formula & symmetry & theory & result \\
\hline
AlIn7Te2Se3S3 & P3m1, trigonal & PBE+D3(BJ) & density 5.132 g/cm³; mean distance to the nearest neighbour 2.633 Å; lattice constant a 4.005 Å; lattice constant c 33.05 Å; mean distance from In to its 4 nearest neighbours 2.695 Å; mean distance from Al to its 4 nearest neighbours 2.501 Å \\
lanthanum yttrium scandium oxide (LaY2ScO6) & R3, rhombohedral & DFT (PBE) & density 5.253 g/cm³; mean distance to the nearest neighbour 2.191 Å; lattice constant a 5.819 Å; lattice constant c 14.80 Å; mean distance from Y to its 6 nearest neighbours 2.297 Å; mean distance from La to its 6 nearest neighbours 2.481 Å \\